{"formula": "H_i defect in amorphous Sn-Zn oxide, cation ratio Sn:Zn = 2:1", "case": "no. of sampled sites that can trap electrons: 12, Fermi level position: CBM", "xc": "DD-PBE0", "remark": "a learned potential made the glass; not checked against measurements", "proportion of sites with a stable charge of +1 [%]": 83, "proportion of sites with a stable charge of -1 [%]": 17}